polar orthorhombic (Pca21) HfO2 with Mo on 6.25% of the cation sites and compensating vacancies on 3.12% of the cation sites (stress-free, one quasi-random Hf29Mo2O64 cell, single domain, axis 1 the long one and 3 along the polarization as counted from fluorite) was studied in HSE06 (remark: not checked against measurements), where its stiffness tensor element c11 equals 262 GPa, its stiffness tensor element c22 equals 348 GPa, its stiffness tensor element c33 equals 352 GPa, its stiffness tensor element c23 equals 102 GPa, its stiffness tensor element c13 equals 63 GPa and its stiffness tensor element c12 equals 86 GPa.
Within HSE06, the V_Ga–Ge_Ga complex in monoclinic gallium(III) oxide (most stable geometry for each charge state) (remark: the supercell may bias an open shell's anisotropy; its two charges lie on unlike sites or axes; not checked against measurements) is found to have an ε(0/-2) − E_VBM at ΔV/V = -1.5% (hydrostatic) of 1.632 eV, an ε(0/-2) − E_VBM at ΔV/V = +1.5% (hydrostatic) of 1.526 eV, a thermodynamic transition level ε(0/-2) relative to the valence band maximum under -2% biaxial strain in the (001) plane of 1.677 eV, a thermodynamic transition level ε(0/-2) relative to the valence band maximum under +2% biaxial strain in the (001) plane of 1.313 eV, a Fermi level above EV at which the stable charge state changes between 0 and -2, at -1% strain under uniaxial stress along [100] of 1.623 eV and a Fermi level above EV at which the stable charge state changes between 0 and -2, at +1% strain under uniaxial stress along [100] of 1.526 eV.
the gas-phase ligand exchange NbI5 + AlCl3 → NbClI4 + AlCl2I was studied in collision-limit rate theory on ωB97M-V//ωB97X-D3(BJ) (remark: not checked against measurements; no saddle was found, and the real rate may be far lower), where its log10 k∞ at 100 °C (upper limit, k∞ in cm³ molecule⁻¹ s⁻¹) equals -9.7, its log10 k∞ at 200 °C (upper limit, k∞ in cm³ molecule⁻¹ s⁻¹) equals -9.7, its log10 k∞ at 300 °C (upper limit, k∞ in cm³ molecule⁻¹ s⁻¹) equals -9.6 and its log10 k∞ at 400 °C (upper limit, k∞ in cm³ molecule⁻¹ s⁻¹) equals -9.6.
Within B2GP-PLYP-D3(BJ)//ωB97X-D3(BJ), gaseous Mo(CO)(NO) (name: carbonyl(nitrosyl)molybdenum) (remark: not checked against measurements; the double hybrid and the other functionals disagree; spin-contaminated; not a one-electron transition, so may not be a spectrum's first strong band) is found to have a vertical photodetachment energy of the anion of 1.96 eV.
Within HISS, interstitial O2 in a-InGaZnO with In:Ga:Zn = 5:1:6 (mean over sites next to voids) (remark: a learned potential made the glass; not checked against measurements, and a related check on crystals missed) is found to have a transition level ε(−2/0) measured down from the CBM of 0.96 eV, a transition level ε(−1/0) measured down from the CBM of 1.19 eV and a transition level ε(−2/−1) measured down from the CBM of 0.71 eV.
an N vacancy near the interface of Si3N4 on the polar faces of GaN (3.9 Å into the GaN from interface 1, the Ga face, (0001), of GaN against Si3N4, at a site bonded to 4 Ga) was studied in HSE06 (remark: one site in one model; this method missed its lab check), where its effective correlation energy U_eff at charge state +2 equals -0.10 eV, its effective correlation energy U_eff at charge state +1 equals 2.41 eV and its effective correlation energy U_eff at charge state 0 equals 0.28 eV.
dissociative electron ionisation of an isolated CBrI molecule into CBr⁺, atomic iodine and 2 outgoing electrons was studied in CCSD(T)//ωB97X-D3(BJ), where its reaction threshold energy from thermochemistry at 0 K equals 10.61 eV.
Within PBEsol on HSE06 geometries, the O_i–O_i complex in α-quartz silica (#154) (charge +1, spin 1/2, about C2 symmetry, nucleus: Si with 4 O at 1.59 to 1.64 Å, 2.83 Å from the atom with the most spin, mean of 2 alike) (remark: the isotropic part lacks core polarization) is found to have a ²⁹Si isotropic hyperfine coupling constant of -0.23 MHz and a ²⁹Si anisotropic HFCC A_aniso (A∥ = A_iso + 2A_aniso) of -0.58 MHz.
Within HSE06, oxygen vacancy in amorphous indium–gallium–zinc oxide (In:Ga:Zn atomic ratio 1:2:1) (model 1 (171 atoms/cell), Fermi level at EC, reservoir ½O2) (remark: a learned potential made the glass; not checked against measurements) is found to have a formation energy of the most favorable site in the +2 charge state of 2.39 eV and a formation energy of the most favorable site in the 0 charge state of 2.70 eV.
Within PBE0-D3(BJ), the gas-phase reaction Sr(EtCp)2 → Sr(EtCp) + EtCp (remark: not checked against measurements) is found to have a BDE at 298 K of 356.4 kJ mol⁻¹ and a reaction entropy at 298 K and 1 bar of 189 J/(mol K).
the reaction SiCl2SiCl3* → SiCl3* + SiCl2* on Si-terminated tetragonal MoSi2(112) precovered with 7.3 N per nm² (simulation cell of 1.24 nm² in the surface plane) was studied in harmonic transition-state theory on RPBE//rev-vdW-DF2 (remark: the surface itself rearranges; the layer rearranges into a lower form than its reference; the layer has a lower arrangement that the search missed; may include a further rebuilding of the surface; a lower path, on which other bonds change too, may exist), where its log10 of the backward rate constant in site⁻¹ s⁻¹ at 300 °C and unit coverages equals -2.8.
Within r²SCAN ΔSCF on r²SCAN+rVV10 geometries, a surface Ru atom (bonded to 9 Ru, and to O of the adsorbate; 0.1 Å above the adsorbate-free surface's top heavy atom) beside intact adsorbed N2O on bare (0001)-oriented ruthenium surface (surface concentration Γ = 0.99 nm⁻²) (remark: at best metastable, as a reacted form is lower) is found to have a Ru 3d5/2 BE (vs. EF, one-point calibration to experiment) of 279.83 eV, an EB(Ru 3d5/2) − EB(substrate Ru 3d5/2) of -0.16 eV, an initial-state component of the Ru 3d5/2 binding energy shift with respect to the substrate line of -0.06 eV and a final-state contribution to the Ru 3d5/2 core-level shift relative to the substrate peak of -0.10 eV.
One impact of a neutral 25 eV He atom on two-dimensional MoS2 monolayer (incident along the normal, aimed at a point 0.1 Å from the highest Mo atom, on a line that passes 1.77 Å from S at the top and 1.80 Å from S at the top, slab at 0 K, depths below the host's highest atom, negative above it) was studied in r²SCAN molecular dynamics (remark: one trajectory, not a mean), where its potential energy gain after 12.5 fs equals 9.09 eV, its potential energy gain after 14.9 fs equals 4.46 eV, its potential energy gain after 17.1 fs equals 1.82 eV, its potential energy gain after 19.1 fs equals 1.10 eV, its potential energy gain after 21.2 fs equals 1.18 eV and its potential energy gain after 64.7 fs equals 1.86 eV.
Within transition-state theory on optB88-vdW//r²SCAN+rVV10, pyrrole adsorbed on a-Al2O3 with an OH site density of 7.2 sites/nm² (lateral cell area: 1.11 nm²) (remark: not checked against measurements; includes a surface proton's move; one patch of a glass that a learned potential made; the slab has a lower form) is found to have an Ea(molecular desorption, 250 °C) in the Arrhenius rate law of 0.93 eV, a base-10 logarithm of the rate constant for desorption of the intact molecule in s⁻¹ at 150 °C of 5.5, a base-10 logarithm of the rate constant for desorption of the intact molecule in s⁻¹ at 250 °C of 7.6, a base-10 logarithm of the rate constant for desorption of the intact molecule in s⁻¹ at 350 °C of 9.0 and a base-10 logarithm of the rate constant for desorption of the intact molecule in s⁻¹ at 450 °C of 10.0.
Within HSE06, the point defect Mg_C in diamond (carbon) (charge 0, spin 1, about C3v symmetry, nucleus: C with 4 C at 1.49 to 1.56 Å, 1.49 Å from the atom with the most spin, mean of 6 alike) is found to have a ¹³C hyperfine A-tensor eigenvalue closest to zero of -4.91 MHz, an intermediate-magnitude principal value of the ¹³C hyperfine tensor of -7.91 MHz, an A(¹³C) principal value (largest in magnitude) of -8.95 MHz and a core contribution to A_iso(¹³C) of -0.16 MHz.
Zn_Al in NiAl(110) (Al/Ni-terminated, site depth 2.1 Å) was studied in rev-vdW-DF2, where its Δz of Zn from the topmost clean-surface atoms (positive outward) equals -2.16 Å, its Zn displacement from the ideal lattice site equals 0.03 Å, its minimum Zn–Ni interatomic distance equals 2.44 Å, its minimum Zn–Al interatomic distance equals 2.84 Å, its net Bader charge of Zn equals 0.13 e and its maximum host-atom displacement equals 0.04 Å.